At the DFT (PBE) level, a (100) slab of tetragonal TiMoN (space group I-4m2, no. 119) (4.2 Å thin film) shows a γ_surf of 1.7 J/m^2.